Calculated properties

single gas-phase pair of neutral Cl and Ag atoms, lowest-lying state found, measured from the free-atom dissociation limit
functional: scalar-relativistic CCSD(T)
remark: not checked against measurements
interatomic potential at 0.7 Å: 508.6 eV
interatomic potential at 0.8 Å: 300.2 eV
interatomic potential at 0.9 Å: 179.7 eV
interatomic potential at 1 Å: 110.6 eV
interatomic potential at 1.1 Å: 69.73 eV
interatomic potential at 1.2 Å: 44.48 eV

single gas-phase pair of neutral K and Ge atoms, lowest-lying state found, measured from the free-atom dissociation limit
functional: scalar-relativistic LDA
remark: not checked against measurements
interatomic potential at 1.8 Å: 4.036 eV
interatomic potential at 2 Å: 1.610 eV
interatomic potential at 2.2 Å: 0.100 eV
interatomic potential at 2.4 Å: -0.918 eV
interatomic potential at 2.6 Å: -1.445 eV

single gas-phase pair of neutral Be and Ir atoms, lowest-lying state found, measured from the free-atom dissociation limit
functional: scalar-relativistic r2SCAN
remark: not checked against measurements
interatomic potential at 0.45 Å: 670.2 eV
interatomic potential at 0.5 Å: 488.2 eV
interatomic potential at 0.6 Å: 273.2 eV

single gas-phase pair of neutral V and Se atoms, lowest-lying state found, measured from the free-atom dissociation limit
functional: scalar-relativistic ωB97M-V
remark: not checked against measurements
interatomic potential at 0.6 Å: 728.1 eV
interatomic potential at 0.7 Å: 442.8 eV
interatomic potential at 0.8 Å: 279.1 eV
interatomic potential at 0.9 Å: 176.4 eV
interatomic potential at 1 Å: 111.7 eV
interatomic potential at 1.1 Å: 70.60 eV

single gas-phase pair of neutral In and Sn atoms, lowest-lying state found, measured from the free-atom dissociation limit
functional: scalar-relativistic r2SCAN
remark: not checked against measurements
interatomic potential at 0.8 Å: 689.7 eV
interatomic potential at 0.9 Å: 439.1 eV
interatomic potential at 1 Å: 283.1 eV
interatomic potential at 1.1 Å: 182.0 eV
interatomic potential at 1.2 Å: 116.8 eV
interatomic potential at 1.3 Å: 74.99 eV

an isolated pair of neutral He and La atoms, lowest electronic state found, relative to the separate atoms
functional: scalar-relativistic ωB97M-V
remark: not checked against measurements
interatomic potential at 0.35 Å: 669.7 eV
interatomic potential at 0.4 Å: 485.5 eV
interatomic potential at 0.45 Å: 363.5 eV
interatomic potential at 0.5 Å: 277.9 eV
interatomic potential at 0.6 Å: 167.6 eV
interatomic potential at 0.7 Å: 103.3 eV

single gas-phase pair of neutral Li and Pd atoms, lowest-lying state found, measured from the free-atom dissociation limit
functional: scalar-relativistic CCSD(T)
remark: not checked against measurements
interatomic potential at 1.4 Å: 2.628 eV
interatomic potential at 1.5 Å: 1.199 eV
interatomic potential at 1.6 Å: 0.223 eV
interatomic potential at 1.8 Å: -0.913 eV

single gas-phase pair of neutral Os and Au atoms, lowest-lying state found, measured from the free-atom dissociation limit
functional: scalar-relativistic Hartree-Fock
remark: not checked against measurements; lacks spin-orbit coupling, which matters here
interatomic potential at 2 Å: 3.560 eV
interatomic potential at 2.2 Å: 0.728 eV
interatomic potential at 2.4 Å: -0.418 eV

an isolated pair of neutral B and Ba atoms, lowest electronic state found, relative to the separate atoms
functional: scalar-relativistic PBE0
remark: not checked against measurements
interatomic potential at 1 Å: 62.92 eV
interatomic potential at 1.1 Å: 41.34 eV
interatomic potential at 1.2 Å: 26.83 eV
interatomic potential at 1.3 Å: 17.35 eV
interatomic potential at 1.4 Å: 11.21 eV
interatomic potential at 1.5 Å: 7.131 eV

an isolated pair of neutral Zr and Tc atoms, lowest electronic state found, relative to the separate atoms
functional: scalar-relativistic LDA
remark: not checked against measurements
interatomic potential at 1.3 Å: 30.94 eV
interatomic potential at 1.4 Å: 14.28 eV
interatomic potential at 1.5 Å: 4.152 eV
interatomic potential at 1.6 Å: -1.780 eV
interatomic potential at 1.8 Å: -6.544 eV
interatomic potential at 2 Å: -7.233 eV

an isolated pair of neutral F and Os atoms, lowest electronic state found, relative to the separate atoms
functional: scalar-relativistic ωB97M-V
remark: not checked against measurements
interatomic potential at 0.2 Å: 10634.4 eV
interatomic potential at 0.25 Å: 6547.2 eV
interatomic potential at 0.3 Å: 4218.9 eV
interatomic potential at 0.35 Å: 2804.3 eV
interatomic potential at 0.4 Å: 1936.9 eV
interatomic potential at 0.45 Å: 1379.9 eV

single gas-phase pair of neutral Na and Cr atoms, lowest-lying state found, measured from the free-atom dissociation limit
functional: scalar-relativistic MP2
remark: not checked against measurements
interatomic potential at 0.45 Å: 769.3 eV
interatomic potential at 0.5 Å: 555.9 eV
interatomic potential at 0.6 Å: 313.0 eV
interatomic potential at 0.7 Å: 194.3 eV
interatomic potential at 0.8 Å: 129.4 eV
interatomic potential at 0.9 Å: 87.23 eV

single gas-phase pair of neutral B and Lu atoms, lowest-lying state found, measured from the free-atom dissociation limit
functional: scalar-relativistic CCSD(T)
remark: not checked against measurements; less sure, as one determinant describes the pair poorly
interatomic potential at 2 Å: -1.550 eV

single gas-phase pair of neutral Ag and Te atoms, lowest-lying state found, measured from the free-atom dissociation limit
functional: scalar-relativistic PBE0
remark: not checked against measurements
interatomic potential at 2.4 Å: -1.889 eV

an isolated pair of neutral O and Ni atoms, lowest electronic state found, relative to the separate atoms
functional: scalar-relativistic Hartree-Fock
remark: not checked against measurements
interatomic potential at 0.125 Å: 10769.3 eV
interatomic potential at 0.15 Å: 7775.1 eV
interatomic potential at 0.2 Å: 4400.0 eV
interatomic potential at 0.25 Å: 2723.9 eV
interatomic potential at 0.3 Å: 1814.1 eV
interatomic potential at 0.35 Å: 1266.9 eV

single gas-phase pair of neutral Sr and Ru atoms, lowest-lying state found, measured from the free-atom dissociation limit
functional: scalar-relativistic PBE0
remark: not checked against measurements
interatomic potential at 1.4 Å: 25.70 eV
interatomic potential at 1.5 Å: 14.87 eV
interatomic potential at 1.6 Å: 8.144 eV
interatomic potential at 1.8 Å: 1.858 eV
interatomic potential at 2 Å: -0.262 eV
interatomic potential at 2.2 Å: -0.820 eV

an isolated pair of neutral He and Ti atoms, lowest electronic state found, relative to the separate atoms
functional: scalar-relativistic PBE0
remark: not checked against measurements
interatomic potential at 0.05 Å: 8932.0 eV
interatomic potential at 0.07 Å: 5683.3 eV
interatomic potential at 0.1 Å: 3380.7 eV
interatomic potential at 0.125 Å: 2392.1 eV
interatomic potential at 0.15 Å: 1783.1 eV
interatomic potential at 0.2 Å: 1092.5 eV

an isolated pair of neutral Si and Cd atoms, lowest electronic state found, relative to the separate atoms
functional: scalar-relativistic PBE0
remark: not checked against measurements
interatomic potential at 0.2 Å: 11869.3 eV
interatomic potential at 0.25 Å: 7298.0 eV
interatomic potential at 0.3 Å: 4840.7 eV
interatomic potential at 0.35 Å: 3371.7 eV
interatomic potential at 0.4 Å: 2376.1 eV
interatomic potential at 0.45 Å: 1703.6 eV

single gas-phase pair of neutral Ga and Sr atoms, lowest-lying state found, measured from the free-atom dissociation limit
functional: scalar-relativistic PBE0
remark: not checked against measurements
interatomic potential at 2 Å: 3.706 eV
interatomic potential at 2.2 Å: 1.582 eV
interatomic potential at 2.4 Å: 0.454 eV
interatomic potential at 2.6 Å: -0.071 eV

an isolated pair of neutral La and W atoms, lowest electronic state found, relative to the separate atoms
functional: scalar-relativistic MP2
remark: not checked against measurements; lacks spin-orbit coupling, which matters here
interatomic potential at 1.1 Å: 192.4 eV
interatomic potential at 1.2 Å: 121.6 eV
interatomic potential at 1.3 Å: 76.22 eV
interatomic potential at 1.4 Å: 46.74 eV
interatomic potential at 1.5 Å: 27.40 eV
interatomic potential at 2 Å: -2.357 eV

single gas-phase pair of neutral C and Mo atoms, lowest-lying state found, measured from the free-atom dissociation limit
functional: scalar-relativistic Hartree-Fock
remark: not checked against measurements
interatomic potential at 1.5 Å: 0.716 eV

single gas-phase pair of neutral P and Zr atoms, lowest-lying state found, measured from the free-atom dissociation limit
functional: scalar-relativistic ωB97M-V
remark: not checked against measurements
interatomic potential at 1.8 Å: -0.845 eV
interatomic potential at 2 Å: -3.152 eV

single gas-phase pair of neutral Ga and Nb atoms, lowest-lying state found, measured from the free-atom dissociation limit
functional: scalar-relativistic Hartree-Fock
remark: not checked against measurements
interatomic potential at 0.7 Å: 597.9 eV
interatomic potential at 0.8 Å: 355.5 eV
interatomic potential at 0.9 Å: 223.6 eV
interatomic potential at 1 Å: 145.3 eV
interatomic potential at 1.1 Å: 95.82 eV
interatomic potential at 1.2 Å: 63.82 eV

an isolated pair of neutral Pd and Sb atoms, lowest electronic state found, relative to the separate atoms
functional: scalar-relativistic Hartree-Fock
remark: not checked against measurements
interatomic potential at 0.35 Å: 8927.0 eV
interatomic potential at 0.4 Å: 6169.2 eV
interatomic potential at 0.45 Å: 4466.5 eV
interatomic potential at 0.5 Å: 3330.3 eV
interatomic potential at 0.6 Å: 1902.9 eV
interatomic potential at 0.7 Å: 1095.3 eV

single gas-phase pair of neutral H and Ag atoms, lowest-lying state found, measured from the free-atom dissociation limit
functional: scalar-relativistic Hartree-Fock
remark: not checked against measurements
interatomic potential at 0.6 Å: 57.59 eV
interatomic potential at 0.7 Å: 32.32 eV
interatomic potential at 0.8 Å: 18.59 eV
interatomic potential at 0.9 Å: 10.72 eV
interatomic potential at 1 Å: 6.011 eV
interatomic potential at 1.1 Å: 3.099 eV

single gas-phase pair of neutral Rh and Hg atoms, lowest-lying state found, measured from the free-atom dissociation limit
functional: scalar-relativistic LDA
remark: not checked against measurements
interatomic potential at 0.9 Å: 449.6 eV
interatomic potential at 1 Å: 280.8 eV
interatomic potential at 1.1 Å: 180.5 eV
interatomic potential at 1.2 Å: 116.9 eV
interatomic potential at 1.3 Å: 75.55 eV
interatomic potential at 1.4 Å: 48.55 eV

isolated neutral Ga–Ga atom pair, lowest-lying state found, measured from the free-atom dissociation limit
functional: scalar-relativistic CCSD(T)
remark: not checked against measurements
interatomic potential at 1.3 Å: 25.08 eV
interatomic potential at 1.4 Å: 16.00 eV
interatomic potential at 1.5 Å: 10.07 eV
interatomic potential at 1.6 Å: 6.125 eV
interatomic potential at 1.8 Å: 1.702 eV
interatomic potential at 2 Å: -0.249 eV

single gas-phase pair of neutral P and Sn atoms, lowest-lying state found, measured from the free-atom dissociation limit
functional: scalar-relativistic LDA
remark: not checked against measurements
interatomic potential at 0.6 Å: 809.5 eV
interatomic potential at 0.7 Å: 491.9 eV
interatomic potential at 0.8 Å: 295.5 eV
interatomic potential at 0.9 Å: 181.1 eV
interatomic potential at 1 Å: 114.5 eV
interatomic potential at 1.1 Å: 74.21 eV

single gas-phase pair of neutral Te and Os atoms, lowest-lying state found, measured from the free-atom dissociation limit
functional: scalar-relativistic PBE0
remark: not checked against measurements
interatomic potential at 0.4 Å: 8511.2 eV
interatomic potential at 0.45 Å: 5907.6 eV
interatomic potential at 0.5 Å: 4240.3 eV
interatomic potential at 0.6 Å: 2343.3 eV
interatomic potential at 0.7 Å: 1347.2 eV
interatomic potential at 0.8 Å: 797.4 eV

single gas-phase pair of neutral B and Zr atoms, lowest-lying state found, measured from the free-atom dissociation limit
functional: scalar-relativistic Hartree-Fock
remark: not checked against measurements
interatomic potential at 0.9 Å: 61.95 eV
interatomic potential at 1 Å: 37.83 eV
interatomic potential at 1.1 Å: 23.46 eV
interatomic potential at 1.2 Å: 14.68 eV
interatomic potential at 1.3 Å: 9.056 eV
interatomic potential at 1.4 Å: 5.547 eV

an isolated pair of neutral Ge and Lu atoms, lowest electronic state found, relative to the separate atoms
functional: scalar-relativistic Hartree-Fock
remark: not checked against measurements
interatomic potential at 2.4 Å: -1.304 eV

single gas-phase pair of neutral Kr and Ag atoms, lowest-lying state found, measured from the free-atom dissociation limit
functional: scalar-relativistic ωB97M-V
remark: not checked against measurements
interatomic potential at 1.3 Å: 52.93 eV
interatomic potential at 1.4 Å: 35.21 eV
interatomic potential at 1.5 Å: 23.52 eV
interatomic potential at 1.6 Å: 15.73 eV
interatomic potential at 1.8 Å: 7.060 eV
interatomic potential at 2 Å: 3.205 eV